r2SCAN+U predicts that a disordered solid solution of Co0.75Zn0.25TiO3 (space group R-3, No. 148) has an average volume per atom of 10.3 A^3/atom.

r2SCAN predicts that the Al–Ca antisite pair in calcium hexaaluminate (space group P63/mmc, No. 194) (charge: 0) (remark: ends as another defect, in which an exchanged atom lies far from the site that it was given) has a formation energy of a close antisite pair of 4.80 eV.

r2SCAN+rVV10 with HSE06 band edges gives the Sb_Te defect in TiGeTe6 (space group C2/m, No. 12) (Wyckoff 4i, x = 0.09, y = 0, z = 0.12, growth conditions giving the defect its lowest formation energy) (remark: further charges may be stable) a defect formation energy E^f for a mid-gap Fermi level of 0.45 eV.

r2SCAN+rVV10 with HSE06 band edges gives the C_As defect in LiBaAs (space group P-6m2, No. 187) (in the growth limit that most favours this defect) an E_f(q = +3, EF = E_VBM) of 2.19 eV, an E_f(q = +2, EF = E_VBM) of 2.32 eV, an E_f(q = +1, EF = E_VBM) of 2.50 eV, an E_f(q = 0, EF = E_VBM) of 2.90 eV and an E_f(q = -1, EF = E_VBM) of 3.79 eV.

HSE06 predicts that the (001) surface plane of Na2PdO3 (space group C2/m, No. 12) (terminated by a half-occupied layer of Na, with 3 O beneath, from the bulk band edges) (remark: The ionisation energy lies outside the usual range, so it may be wrong) has an ionisation energy of 2.51 eV.

r2SCAN with HSE06 band edges predicts that the Co_Zr defect in ZrSi2O6 (space group C2/c, No. 15) (remark: further charges may be stable) has a ZPL (h⁺ capture at q = -2) of 3.93 eV, a Franck–Condon relaxation energy on hole trapping by the -2 charge state of 0.91 eV, an avg. phonon energy (h⁺ capture at q = -2) of 92 meV, a lower bound on the Huang–Rhys factor S for hole capture in charge state -2 of 9.9, a classical barrier ΔEb for non-radiative hole capture in the -2 charge state of 2.50 eV and an emission peak energy for radiative hole capture in charge state -2 of 3.02 eV.

r2SCAN+rVV10 with HSE06 band edges predicts that the La_Ba defect in BaAg2SnSe4 (space group I222, No. 23) (in the growth limit that most favours this defect) (remark: further charges may be stable) has a defect formation energy E^f for a mid-gap Fermi level of 1.23 eV.

r2SCAN+rVV10 with HSE06 band edges predicts that the Sr_Zn defect in Sr2ZnBiP (space group P21/m, No. 11) (in the growth limit that most favours this defect) has a defect formation energy E^f for a mid-gap Fermi level of 1.77 eV.

HSE06 gives Al on Mg's site in Sr2MgWO6 (space group I4/m) (remark: further charges may be stable) a (+/0) donor level above the valence band of 4.09 eV and a donor ionization energy (+/0) of 0.37 eV.

r2SCAN+rVV10 with HSE06 band edges gives the F_Te defect in Sc2GeTe4 (space group C2/m, No. 12) (lattice site 4i, frac. coords [0.12, 0, 0.46]) a (+/0) donor level above the valence band of 0.80 eV and a donor ionization energy (+/0) of 0.00 eV.

r2SCAN+rVV10 predicts that the (010) surface plane of BaWS4 (space group P21/c, No. 14) (S-terminated, with S and S beneath, from the bulk band edges) has an EA of 4.47 eV.

HSE06 predicts that a nearest-neighbor C_O–C_Al pair in alpha-aluminum oxide (space group R-3c, No. 167) (remark: a level of C_Al–C_O may be missing) has a metastable (−/2−) double acceptor level above the valence band of 6.37 eV, a metastable (−/2−) double acceptor level below the conduction band of 1.74 eV, a metastable (2−/3−) triple acceptor level above the valence band of 5.09 eV and a metastable (2−/3−) triple acceptor level below the conduction band of 3.01 eV.

HSE06 predicts that Sm on Cd's site in Cu2CdSiSe2S2 (space group C2) (remark: 4f levels left out) has a (+/0) donor level above the valence band of 1.84 eV and a donor ionization energy (+/0) of 0.02 eV.

r2SCAN+rVV10 with HSE06 band edges gives the V_S defect in niobium trisulfide (space group P21/c, No. 14) (4e position (0.38, 0.16, 0.59), grown under conditions most conducive to this defect) (remark: further charges may be stable) a defect formation energy E^f for a mid-gap Fermi level of 0.71 eV.

r2SCAN+rVV10 with HSE06 band edges gives the Li_Mg defect in YMgAlSe4 (space group Imma, No. 74) (remark: further charges may be stable) a no-phonon line energy for electron trapping by the defect in charge state 0 of 0.99 eV, a Franck-Condon shift dFC for capture of an electron by a center of charge 0 of 0.61 eV, an avg. phonon energy (e⁻ capture at q = 0) of 26 meV, a lower bound on the Huang–Rhys factor S for electron capture in charge state 0 of 23.1 and a classical energy barrier to non-radiative electron capture by the defect in charge state 0 of 0.06 eV.

r2SCAN gives a nearest-neighbor Ta_Hf–F_O pair in HZO (space group Pc, No. 7) (ordered mixed crystal) (remark: F_O–Ta_Hf(-6) may not be converged; some electrons of F_O–Ta_Hf(-6) may be the host's own) a (2−/6−) transition level above the valence band of 4.62 eV.